Calculated properties

WC-type NbN, dilute Pt impurity; r²SCAN (remark: it replaces Nb); heat of solution at saturation: 3.71 eV; change of volume: 1.6 Å³ per solute atom
A15 AlMo3, dilute Cu impurity; r²SCAN (remark: it replaces Al); heat of solution at saturation: 0.51 eV; change of volume: -2.1 Å³ per solute atom
α-Ta2C, dilute Zn impurity; r²SCAN (remark: it replaces Ta); heat of solution at saturation: 2.40 eV; change of volume: -0.8 Å³ per solute atom
NaCl-type PrAs, dilute Sr impurity; r2SCAN+rVV10 (remark: it replaces Pr); heat of solution at saturation: 0.36 eV; change of volume: 5.8 Å³ per solute atom; strongest binding with a neighbouring vacancy: 0.58 eV
hexagonal SnRhSm (P-62m, hexagonal), dilute Bi impurity; r²SCAN (remark: it replaces Sn); heat of solution at saturation: 0.07 eV; change of volume: 3.5 Å³ per solute atom
211 MAX phase AlV2C, dilute Fe impurity; r²SCAN (remark: it replaces Al); heat of solution at saturation: 0.51 eV; change of volume: -1.4 Å³ per solute atom; solute moment: 3.0 μB
tetragonal Cr5Si3 (I4/mcm, tetragonal), dilute B on the Si site (B_Si); r²SCAN; heat of solution at saturation: 0.52 eV; change of volume: -8.2 Å³ per solute atom
Fe3C-type Pd3Si, dilute Cu impurity; r²SCAN (remark: it replaces Si); heat of solution at saturation: 0.37 eV; change of volume: -0.2 Å³ per solute atom
Mo2N (I41/amd), dilute O solute on N's site; r²SCAN; heat of solution at saturation: 1.28 eV; change of volume: 0.9 Å³ per solute atom
orthorhombic RuNbP (Pnma, orthorhombic), dilute Si impurity; r²SCAN (remark: it replaces P); heat of solution at saturation: -0.19 eV; change of volume: 1.9 Å³ per solute atom
epsilon-HfH2 (I4/mmm, tetragonal), dilute Y on the Hf site (Y_Hf); r²SCAN; heat of solution at saturation: 0.37 eV; change of volume: 7.1 Å³ per solute atom
orthorhombic CoHfSi (Pnma, orthorhombic), dilute P impurity; r²SCAN (remark: it replaces Si); heat of solution at saturation: 0.03 eV; change of volume: -2.7 Å³ per solute atom
monoclinic TiHf2N2 (C2/m, monoclinic), dilute O on the N site (O_N); r²SCAN; heat of solution at saturation: 0.50 eV; change of volume: -0.6 Å³ per solute atom
orthorhombic MoHfN2 (Pnma, orthorhombic), dilute Cu impurity; r²SCAN (remark: it replaces Hf); heat of solution at saturation: 1.17 eV; change of volume: -1.2 Å³ per solute atom
hexagonal Cr2As (P-62m, hexagonal), dilute Mn impurity; r²SCAN (remark: it replaces Cr); heat of solution at saturation: -0.18 eV; change of volume: 0.1 Å³ per solute atom; solute moment: 4.0 μB
gupeiite (Fe3Si), dilute La impurity; r²SCAN (remark: it replaces Fe); heat of solution at saturation: 5.39 eV; change of volume: 14.3 Å³ per solute atom; solute moment: -0.1 μB